rev-vdW-DF2 predicts that RuO(chd) adsorbed on Ru(10-15) (chd: 1,3-cyclohexadiene) has a shortest bond between an Ru atom of the adsorbate and an Ru atom of the surface of 2.48 Å, a closest C(ads)–Ru(surf) contact of 2.12 Å, a closest H(ads)–Ru(surf) contact of 1.95 Å, a closest O(ads)–Ru(surf) contact of 2.05 Å, a maximum Ru-C bond length within the adsorbate of 2.39 Å and a length of the longest C-C bond within the adsorbed species of 1.53 Å.